First-principles data

r2SCAN on r2SCAN+rVV10 geometries gives a surface Rh atom (bonded to 12 Rh; 2.2 Å below the surface's top heavy atom; one of 16 alike) of uncovered (111) face of rhodium a Bader atomic charge q(Rh) in the electronic ground state of 0.06 e and a Bader charge of Rh with the core hole (hole charge included) of -0.09 e.